Simulation summary

- MoWSi6C8 (Amm2): r²SCAN+rVV10 (remark: doubtful: it includes the strain energy of another functional's geometry) formation enthalpy 0.17 eV atom⁻¹
- Ge2STe (P21/m): DFT-PBEsol formation enthalpy -0.17 eV atom⁻¹
- Ba6Au3As2P (Immm): DFT-PBEsol formation enthalpy -0.93 eV atom⁻¹
- NiPd5 (P4/mmm): DFT-r2SCAN cell volume per atom 14.3 A^3/atom
- Nb3Te (Pm-3n): HSEsol electronic density of states near the Fermi level (within about 0.4 eV) 0.430 states/eV per atom
- IrTi (Cmcm): WC electronic density of states near the Fermi level (within about 0.4 eV) 0.802 states/eV per atom
- Ru3V(111) surface (Pm-3m), film thickness 13.0 Å: DFT-r2SCAN average distance from each atom to its closest neighbor 2.534 angstrom, film thickness measured between the outermost atomic centers 10.80 angstrom, shortest interatomic distance 2.481 angstrom
- Ni2Pd2GeSi (P4mm), Fe_Ni, site fraction 1/8: r²SCAN+rVV10 electronic density of states near the Fermi level (within about 0.4 eV) 0.306 states/eV per atom
- FeCoPt4Ni4 (P4mm): DFT-PBEsol formation enthalpy -0.07 eV atom⁻¹
- BeO (P42/mnm), Ge_Be, site fraction 1/16: DFT-PBEsol optical absorption threshold at 10 per micron 3.713 eV, reflectance at 589 nm 10.02 %, n(589 nm) 1.926, extinction coefficient k at 589 nm 0.000, n(193 nm) 2.113, extinction coefficient k at 193 nm 0.032
- PdY2Ge(110) surface (Amm2), film thickness 11.5 Å: r²SCAN+SOC work function Φ 3.73 eV
- Cu3Ni4 (I4/mmm), neutral Va_Ni (site 2 of 2), supercell size: 35 atoms, chemical potential limit: Cu-rich: DFT-r2SCAN formation energy 1.47 eV
- RhZn2Ga (P63/mmc), (11-20) surface, 10.4 Å film: DFT-HSE06 electronic density of states near the Fermi level (within about 0.2 eV) 0.317 states/eV per atom
- ZnCd3S3Se (Amm2), Au_Cd (next to 2 S and 2 Se), site fraction 1/12: DFT-r2SCAN ΔE_sub 2.24 eV
- ZnPd2Si2 (C2/m): DFT-HSE06 electronic density of states near the Fermi level (within about 0.4 eV) 0.252 states/eV per atom
- BiY4Te3 (I4/mmm), neutral Va_Y (next to 1 Bi and 5 Te), 40-atom cell, μ_i = μ_i(pure element): DFT-PBEsol formation energy 0.75 eV